Calculated properties

| crystal | space group | system | functional | result | lab value |
|---|---|---|---|---|---|
| Ca₂SnO₄ | Pbam, no. 55 | (010) face, on: anion | r²SCAN | adsorption energy of H on an anion 0.63 eV | - |
| ordered Hg₀.₇₅Cd₀.₂₅Se | Pmn2₁, no. 31 | - | r²SCANh | calculated band gap 0.28 eV | - |
| zinc-blende ZnTe | - | - | r²SCAN+rVV10 | formation energy -0.53 eV per atom | formation enthalpy = -28.1 kcal/mol, or -0.609 eV/atom (298 K) |
| Zn₂SiO₄ | Pbca, no. 61 | copper-for-zinc substitution (Cu_Zn) | r²SCAN, against HSE06's band edges | defect's donor level, below the conduction-band bottom 3.57 eV; defect's acceptor level, above the valence-band top 3.38 eV; defect's deepest level, from the nearer band edge 1.27 eV | - |
| PdAg2Se | Cmcm | (010) surface | RPBE | surface energy 0.07 J/m² | - |
| AgTaWO₆ | Ima2, no. 46 | - | r²SCAN | shear modulus 49 GPa; Young's modulus 128 GPa | - |
| Cu₂ZnSiTe₂S₂ | C2, no. 5 | - | HSE06 | calculated band gap 1.63 eV | - |
| Ag2HgGeS4 | Pc | - | HSE06 | calculated band gap 1.54 eV | - |
| Ti₂FeRu₄RhB₂ | P2/m, no. 10 | (103̄) face | r²SCAN | surface energy 2.83 J/m² | - |
| TiV₂O₄ | Fd3̄m, no. 227 | - | r²SCAN+U+rVV10 | bulk modulus 186 GPa | - |
| V₈C₇ | P4₃32, no. 212 | interstitial helium (Heᵢ) | r²SCAN | binding energy of one added He atom -2.92 eV; volume that one added He atom takes up 5.9 Å³; change of the cell's net moment with one He atom added 0.00 μB | - |
| HfCu | P4/nmm | no spin | r²SCAN+rVV10 | bulk modulus 140 GPa | - |